First-principles data

When ordered SrMgSe0.5S1.5 (Pmm2) is calculated with DFT-PBEsol, the hole effective mass (harmonic mean over directions) is 0.530 m0, the isotropic shear modulus μ (Hill approximation) is 27.19 GPa, the Hill Young's modulus E_H is 69.71 GPa, the highest zone-center phonon frequency of the computed cell is 383.4 cm^-1, the polycrystalline Poisson's ratio ν (Hill average) is 0.282 and the longitudinal sound velocity v_l (polycrystalline) is 5.032 km/s.
When Sr2BN2Cl (R-3m) is calculated with BEEF-vdW (remark: doubtful), the hole effective mass (harmonic mean over directions) is 4.142 m0.
We ran DFT-r2SCAN on magnesium orthogermanate (I-42m) (remark: doubtful) and found that its hole effective mass (harmonic mean over directions) is 4.656 m0.
When ordered Sr0.25Ca0.75S (Cmmm) is calculated with mBJ, the hole effective mass (harmonic mean over directions) is 0.662 m0.
We ran DFT-r2SCAN on Mg6TiO8 (Fm-3m) and found that its hole effective mass (harmonic mean over directions) is 2.017 m0.
We ran PBEsol+D3 on SiCN2 (Pmn21) and found that its hole effective mass (harmonic mean over directions) is 0.553 m0.
When ordered Mg0.5Hg0.5S (R3m) is calculated with DFT-PBEsol, the hole effective mass (harmonic mean over directions) is 0.265 m0, the isotropic shear modulus μ (Hill approximation) is 16.52 GPa, the Hill Young's modulus E_H is 45.29 GPa, the total energy with respect to the P-4m2 structure is 1.55 meV atom⁻¹ and the longitudinal sound velocity v_l (polycrystalline) is 4.012 km/s.
When Mo3SSe4Te (Cm) is calculated with TASK, the hole effective mass (harmonic mean over directions) is 0.912 m0.
We ran DFT-r2SCAN on Ba2MgO3 (Immm) (remark: doubtful) and found that its hole effective mass (harmonic mean over directions) is 1.595 m0.
When Cs2Sn2Br2Cl3I (Amm2) is calculated with DFT-HSE06, the hole effective mass (harmonic mean over directions) is 0.179 m0.
We ran DFT-r2SCAN on GeBiO2I (I4mm) (remark: doubtful) and found that its hole effective mass (harmonic mean over directions) is 1.030 m0.
We ran DFT-PBEsol on ordered In0.25Ga0.25Al0.5As0.25P0.25Sb0.5 (P1) (remark: doubtful: the gap is so narrow that the bands may be inverted) and found that its hole effective mass (harmonic mean over directions) is 0.127 m0.